First-principles data

According to r2SCAN, CaMg5La2(1 0 0) surface [I4/mmm, #139] (5.0-Å-thick slab) has a mean nearest-neighbour (NN) spacing of 3.148 angstrom, a geometric slab thickness excluding atomic radii of 4.503 angstrom and a shortest interatomic distance of 3.037 angstrom.
At the r2SCAN level, La3Cu4P4O2(1 0 1) surface [I4/mmm, #139] (11.8-Å-thick slab) shows a mean nearest-neighbour (NN) spacing of 2.342 angstrom, a geometric slab thickness excluding atomic radii of 11.50 angstrom and a shortest interatomic distance of 2.205 angstrom.
According to r2SCAN, Sc2PtSn(0 1 0) surface [P21/m, #11] (8.8-Å-thick slab) has a mean nearest-neighbour (NN) spacing of 2.723 angstrom, a geometric slab thickness excluding atomic radii of 7.170 angstrom and a shortest interatomic distance of 2.564 angstrom.
At the r2SCAN level, MnCo3B2(1 1 0) surface [Fmm2, #42] (7.2-Å-thick slab) shows a mean nearest-neighbour (NN) spacing of 2.030 angstrom, a geometric slab thickness excluding atomic radii of 6.346 angstrom and a shortest interatomic distance of 1.904 angstrom.
According to HSE06, Be2CdSe3(0 1 0) surface [Fdd2, #43] (5.8-Å-thick slab) has a mean nearest-neighbour (NN) spacing of 2.231 angstrom, a geometric slab thickness excluding atomic radii of 3.890 angstrom and a shortest interatomic distance of 2.134 angstrom.
At the r2SCAN level, TaNb3C2(1 0 0) surface [Pmn21, #31] (6.1-Å-thick slab) shows a mean nearest-neighbour (NN) spacing of 2.107 angstrom, a geometric slab thickness excluding atomic radii of 4.655 angstrom and a shortest interatomic distance of 2.051 angstrom.
According to HSE06, K2HgGeSe4(1 0 0) surface [I-42m, #121] (4.0-Å-thick slab) has a mean nearest-neighbour (NN) spacing of 2.677 angstrom, a geometric slab thickness excluding atomic radii of 2.472 angstrom and a shortest interatomic distance of 2.388 angstrom.
According to r2SCAN, Au3InAl(0 0 1) surface [P21/m, #11] (16.1-Å-thick slab) has a mean nearest-neighbour (NN) spacing of 2.625 angstrom, a geometric slab thickness excluding atomic radii of 14.61 angstrom and a shortest interatomic distance of 2.476 angstrom.
At the PBEsol level, a (110)-oriented film of Zr3RhN (about 9 Å thick, orientation given in the ordered crystal's axes, with hafnium in place of the outermost zirconium) shows a mean nearest-neighbour (NN) spacing of 2.267 angstrom, an out-of-plane distance between the outermost atoms of 8.210 angstrom and a nearest-neighbour separation between a substitutional atom and the host film of 2.035 angstrom.
At the PBEsol level, CdCoOS(1 0 0) surface [P4/nmm, #129] (11.2-Å-thick slab) shows a mean nearest-neighbour (NN) spacing of 2.186 angstrom, a geometric slab thickness excluding atomic radii of 9.536 angstrom and a shortest interatomic distance of 1.882 angstrom.
At the r2SCAN level, NaCl-type YS(0 0 1) surface (16.4-Å-thick slab) shows a mean nearest-neighbour (NN) spacing of 2.698 angstrom, a geometric slab thickness excluding atomic radii of 14.15 angstrom and a shortest interatomic distance of 2.603 angstrom.
At the r2SCAN level, Y6Au5Sn(0 1 0) surface [Cmmm, #65] (7.6-Å-thick slab) shows a mean nearest-neighbour (NN) spacing of 3.039 angstrom, a geometric slab thickness excluding atomic radii of 5.177 angstrom and a shortest interatomic distance of 2.946 angstrom.
At the r2SCAN level, Ir3Cu2(10-11) surface [R-3m, #166] (9.2-Å-thick slab) shows a mean nearest-neighbour (NN) spacing of 2.544 angstrom, a geometric slab thickness excluding atomic radii of 8.218 angstrom and a shortest interatomic distance of 2.497 angstrom.
At the PBEsol level, Mn2Fe5Co(1 0 0) surface [I4mm, #107] (5.9-Å-thick slab) shows a mean nearest-neighbour (NN) spacing of 2.369 angstrom, a geometric slab thickness excluding atomic radii of 3.982 angstrom and a shortest interatomic distance of 2.338 angstrom.
At the r2SCAN level, Sc4SbTe3(1 0 0) surface [I4/mmm, #139] (11.6-Å-thick slab) shows a mean nearest-neighbour (NN) spacing of 2.885 angstrom, a geometric slab thickness excluding atomic radii of 9.465 angstrom and a shortest interatomic distance of 2.804 angstrom.
At the r2SCAN level, Hf3TiIn(0 0 1) surface [Cmcm, #63] (6.5-Å-thick slab) shows a mean nearest-neighbour (NN) spacing of 2.939 angstrom, a geometric slab thickness excluding atomic radii of 4.626 angstrom and a shortest interatomic distance of 2.790 angstrom.